Calculated properties

Compound & Case & Method & Remark & Result \\
\hline
monolayer MoS2 with an adsorbed Fe_3 cluster & lowest form found, unreacted with the surface & r2SCAN+rVV10 & this method missed its lab check; rests on an intact structure that is metastable against reacting with the surface & E_b = [n E_adatom/slab − E_cluster/slab − (n − 1) E_slab]/n 0.46 eV; single-atom removal energy, referenced to an isolated adatom on the surface 1.06 eV; energy per metal atom referenced to the bulk phase of the metal 2.36 eV; binding energy per atom relative to free atoms (positive = bound) 2.53 eV \\
a 4-atom Ta cluster on Mo(110) & lowest form found, unreacted with the surface & r2SCAN+rVV10 & this method missed its lab check & E_b = [n E_adatom/slab − E_cluster/slab − (n − 1) E_slab]/n 0.65 eV; single-atom removal energy, referenced to an isolated adatom on the surface 1.10 eV; energy per metal atom referenced to the bulk phase of the metal 0.58 eV; binding energy per atom relative to free atoms (positive = bound) 7.73 eV; E_2 + E_2 − E_N (adsorbed clusters, N the total number of atoms) 1.45 eV \\
a 3-atom Co cluster on Si(111), with one CH3 on each top Si atom & lowest form found, unreacted with the surface & rev-vdW-DF2 & the same calculation in r2SCAN+rVV10 missed its lab check; an atom lies within the surface; may include a change of the surface itself; includes the cost of raising sunken adatoms to the surface; the flat form isn't level & E_b = [n E_adatom/slab − E_cluster/slab − (n − 1) E_slab]/n 0.14 eV; single-atom removal energy, referenced to an isolated adatom on the surface -0.07 eV \\
supported Cu_6 cluster on bare m-HfO2(-111) & lowest form found, unreacted with the surface & r2SCAN+rVV10 & this method missed its lab check & E_b = [n E_adatom/slab − E_cluster/slab − (n − 1) E_slab]/n 1.25 eV; single-atom removal energy, referenced to an isolated adatom on the surface 1.83 eV; energy per metal atom referenced to the bulk phase of the metal 1.21 eV; binding energy per atom relative to free atoms (positive = bound) 2.92 eV; E_4 + E_2 − E_N (adsorbed clusters, N the total number of atoms) 1.69 eV; E_3 + E_3 − E_N (adsorbed clusters, N the total number of atoms) 2.53 eV \\
a 4-atom W cluster on monolayer 1T-PtSe2 & lowest form found, unreacted with the surface & r2SCAN+rVV10 & this method missed its lab check; includes a reaction with the surface; rests on an intact structure that is metastable against reacting with the surface & E_b = [n E_adatom/slab − E_cluster/slab − (n − 1) E_slab]/n -1.88 eV; single-atom removal energy, referenced to an isolated adatom on the surface -0.71 eV \\
Ti_3 cluster adsorbed on Co(0001) & lowest form found, unreacted with the surface & RPBE & the same calculation in r2SCAN+rVV10 missed its lab check & E_b = [n E_adatom/slab − E_cluster/slab − (n − 1) E_slab]/n 0.02 eV; single-atom removal energy, referenced to an isolated adatom on the surface 0.17 eV; energy per metal atom referenced to the bulk phase of the metal 0.00 eV; binding energy per atom relative to free atoms (positive = bound) 4.81 eV \\
Rh_2 cluster adsorbed on Pt(111) & lowest form found, unreacted with the surface & DFT (PBEsol) & the same calculation in r2SCAN+rVV10 missed its lab check & E_b = [n E_adatom/slab − E_cluster/slab − (n − 1) E_slab]/n 0.36 eV; single-atom removal energy, referenced to an isolated adatom on the surface 0.72 eV; energy per metal atom referenced to the bulk phase of the metal 1.51 eV; binding energy per atom relative to free atoms (positive = bound) 5.16 eV \\
Mo_2 cluster adsorbed on Ru(0001) & lowest form found, unreacted with the surface & DFT (PBEsol) & the same calculation in r2SCAN+rVV10 missed its lab check & E_b = [n E_adatom/slab − E_cluster/slab − (n − 1) E_slab]/n -0.08 eV; single-atom removal energy, referenced to an isolated adatom on the surface -0.16 eV; energy per metal atom referenced to the bulk phase of the metal 1.09 eV; binding energy per atom relative to free atoms (positive = bound) 6.03 eV \\
a 6-atom Rh cluster on fluorinated α-Al2O3(0001), with 15.3 bridging F per nm² & lowest form found, unreacted with the surface & rev-vdW-DF2 & the same calculation in r2SCAN+rVV10 missed its lab check; the program warned about an electronic state; its magnetic state differs between methods & E_b = [n E_adatom/slab − E_cluster/slab − (n − 1) E_slab]/n 3.18 eV; single-atom removal energy, referenced to an isolated adatom on the surface 4.00 eV; energy per metal atom referenced to the bulk phase of the metal 2.80 eV; binding energy per atom relative to free atoms (positive = bound) 3.31 eV; E_4 + E_2 − E_N (adsorbed clusters, N the total number of atoms) 4.87 eV; E_3 + E_3 − E_N (adsorbed clusters, N the total number of atoms) 5.27 eV \\
Ti_2 cluster on a 1T-HfS2 monolayer & lowest form found, unreacted with the surface & rev-vdW-DF2 & the same calculation in r2SCAN+rVV10 missed its lab check & E_b = [n E_adatom/slab − E_cluster/slab − (n − 1) E_slab]/n -0.06 eV; single-atom removal energy, referenced to an isolated adatom on the surface -0.12 eV; energy per metal atom referenced to the bulk phase of the metal 0.76 eV; binding energy per atom relative to free atoms (positive = bound) 4.63 eV \\
Ti_2 cluster on the clean Ta-terminated θ-TaN(0001) surface & lowest form found, unreacted with the surface & r2SCAN+rVV10 & this method missed its lab check; the program warned about an electronic state; the slab's magnetism may be an artefact & E_b = [n E_adatom/slab − E_cluster/slab − (n − 1) E_slab]/n -0.27 eV; single-atom removal energy, referenced to an isolated adatom on the surface -0.55 eV; energy per metal atom referenced to the bulk phase of the metal -0.08 eV; binding energy per atom relative to free atoms (positive = bound) 4.96 eV \\
Ag_5 on one layer of hexagonal BN (h-BN) & lowest form found, unreacted with the surface & r2SCAN+rVV10 & this method missed its lab check; the program warned about an electronic state & E_b = [n E_adatom/slab − E_cluster/slab − (n − 1) E_slab]/n 1.29 eV; single-atom removal energy, referenced to an isolated adatom on the surface 1.70 eV; energy per metal atom referenced to the bulk phase of the metal 1.59 eV; binding energy per atom relative to free atoms (positive = bound) 1.59 eV; E_3 + E_2 − E_N (adsorbed clusters, N the total number of atoms) 1.88 eV \\
adsorbed rhodium cluster of 6 atoms on the clean Ti-terminated TiN(111) surface & lowest form found, unreacted with the surface & DFT (PBEsol) & the same calculation in r2SCAN+rVV10 missed its lab check; includes a change of the slab's own moment; a larger cell may hold a lower, longer shape; the slab's magnetism may be an artefact & E_b = [n E_adatom/slab − E_cluster/slab − (n − 1) E_slab]/n 0.14 eV; single-atom removal energy, referenced to an isolated adatom on the surface 0.30 eV \\
a 6-atom Al cluster on Cu(100) & lowest form found, unreacted with the surface & DFT (PBEsol) & the same calculation in r2SCAN+rVV10 missed its lab check; a larger cell may hold a lower, longer shape & E_b = [n E_adatom/slab − E_cluster/slab − (n − 1) E_slab]/n 0.26 eV; single-atom removal energy, referenced to an isolated adatom on the surface 0.52 eV; energy per metal atom referenced to the bulk phase of the metal -0.29 eV; binding energy per atom relative to free atoms (positive = bound) 4.10 eV; E_4 + E_2 − E_N (adsorbed clusters, N the total number of atoms) 0.57 eV; E_3 + E_3 − E_N (adsorbed clusters, N the total number of atoms) 0.82 eV \\
cluster of 5 Mo atoms on the clean β-Si3N4(0001) surface & lowest form found, unreacted with the surface & DFT (PBEsol) & the same calculation in r2SCAN+rVV10 missed its lab check; an atom lies within the surface; the surface is metastable, as it has a lower form & E_b = [n E_adatom/slab − E_cluster/slab − (n − 1) E_slab]/n -0.04 eV; single-atom removal energy, referenced to an isolated adatom on the surface -0.90 eV; energy per metal atom referenced to the bulk phase of the metal 1.14 eV; binding energy per atom relative to free atoms (positive = bound) 5.98 eV; E_3 + E_2 − E_N (adsorbed clusters, N the total number of atoms) -1.79 eV \\
a 2-atom Cu cluster on monolayer MoTe2 & lowest form found, unreacted with the surface & r2SCAN+rVV10 & this method missed its lab check & E_b = [n E_adatom/slab − E_cluster/slab − (n − 1) E_slab]/n 0.27 eV; single-atom removal energy, referenced to an isolated adatom on the surface 0.54 eV; energy per metal atom referenced to the bulk phase of the metal 2.11 eV; binding energy per atom relative to free atoms (positive = bound) 2.02 eV \\
5-atom Ir cluster on the bare TiC(100) surface & lowest form found, unreacted with the surface & r2SCAN+rVV10 & this method missed its lab check; a larger cell may hold a lower, longer shape; rests on an intact structure that is metastable against reacting with the surface & E_b = [n E_adatom/slab − E_cluster/slab − (n − 1) E_slab]/n 1.03 eV; single-atom removal energy, referenced to an isolated adatom on the surface 1.37 eV; energy per metal atom referenced to the bulk phase of the metal 1.48 eV; binding energy per atom relative to free atoms (positive = bound) 6.10 eV; E_3 + E_2 − E_N (adsorbed clusters, N the total number of atoms) 1.43 eV \\
3-atom Mo cluster on the bare ZrN(100) surface & lowest form found, unreacted with the surface & DFT (PBEsol) & the same calculation in r2SCAN+rVV10 missed its lab check & E_b = [n E_adatom/slab − E_cluster/slab − (n − 1) E_slab]/n 1.19 eV; single-atom removal energy, referenced to an isolated adatom on the surface 1.61 eV; energy per metal atom referenced to the bulk phase of the metal 2.31 eV; binding energy per atom relative to free atoms (positive = bound) 4.81 eV \\
a 2-atom Pt cluster on monolayer 1T-SnS2 & lowest form found, including any reaction with the surface & rev-vdW-DF2 & the same calculation in r2SCAN+rVV10 missed its lab check; it reacts with the surface, and a lower structure may well be missing & E_b = [n E_adatom/slab − E_cluster/slab − (n − 1) E_slab]/n 0.26 eV; energy per metal atom referenced to the bulk phase of the metal 0.59 eV \\
3-atom copper nucleus on the clean α-MoO3(010) surface & lowest form found, unreacted with the surface & r2SCAN+rVV10 & this method missed its lab check; may include a change of the surface itself; the program warned about an electronic state & E_b = [n E_adatom/slab − E_cluster/slab − (n − 1) E_slab]/n 0.03 eV; single-atom removal energy, referenced to an isolated adatom on the surface -0.14 eV \\
titanium cluster containing 6 atoms on alpha-cristobalite SiO2(101), single silanol density 4.9 per nm² & lowest form found, unreacted with the surface & DFT (PBEsol) & the same calculation in r2SCAN+rVV10 missed its lab check; may include a change of the surface itself; rests on an intact structure that is metastable against reacting with the surface & E_b = [n E_adatom/slab − E_cluster/slab − (n − 1) E_slab]/n 2.46 eV; single-atom removal energy, referenced to an isolated adatom on the surface 2.68 eV; energy per metal atom referenced to the bulk phase of the metal 2.02 eV; binding energy per atom relative to free atoms (positive = bound) 3.80 eV; E_4 + E_2 − E_N (adsorbed clusters, N the total number of atoms) 2.42 eV; E_3 + E_3 − E_N (adsorbed clusters, N the total number of atoms) 3.86 eV \\
a 3-atom W cluster on bare WC(0001), ending in W & lowest form found, unreacted with the surface & DFT (PBEsol) & the same calculation in r2SCAN+rVV10 missed its lab check & E_b = [n E_adatom/slab − E_cluster/slab − (n − 1) E_slab]/n 0.44 eV; single-atom removal energy, referenced to an isolated adatom on the surface 0.83 eV; energy per metal atom referenced to the bulk phase of the metal 1.77 eV; binding energy per atom relative to free atoms (positive = bound) 7.37 eV \\
W_4 cluster adsorbed on Ag(111) & lowest form found, unreacted with the surface & r2SCAN+rVV10 & this method missed its lab check & E_b = [n E_adatom/slab − E_cluster/slab − (n − 1) E_slab]/n 2.64 eV; energy per metal atom referenced to the bulk phase of the metal 3.37 eV; binding energy per atom relative to free atoms (positive = bound) 4.98 eV; E_2 + E_2 − E_N (adsorbed clusters, N the total number of atoms) 4.22 eV \\
Ag_5 cluster adsorbed on Ta(110) & lowest form found, unreacted with the surface & RPBE & the same calculation in r2SCAN+rVV10 missed its lab check & E_b = [n E_adatom/slab − E_cluster/slab − (n − 1) E_slab]/n -0.04 eV; single-atom removal energy, referenced to an isolated adatom on the surface -0.05 eV; energy per metal atom referenced to the bulk phase of the metal -0.54 eV; binding energy per atom relative to free atoms (positive = bound) 2.55 eV; E_3 + E_2 − E_N (adsorbed clusters, N the total number of atoms) -0.03 eV \\